DFT results

When trigonal In2 N1 P1 (space group P3m1) is calculated with r²SCAN, the atomic volume is 20.4 Å³ per atom.